DFT results

## Ge1 I6 Mn2 (P-31m), 2D sheet, 2L
HSE06 results
remark: not the ground state
E_vac − E_VBM: 6.3 eV